DFT results

[r²SCAN+rVV10] CeAgTeSe in R-3m: formation enthalpy = -1.27 eV/atom